Al₂In₂NPAs₂ in Pmm2 / DFT-HSE06 (remark: doubtful: it includes the strain energy of another functional's geometry) / mixing enthalpy with respect to Pmm2 In₄NPAs₂ and Pmm2 Al₄NPAs₂ 45.50 meV/atom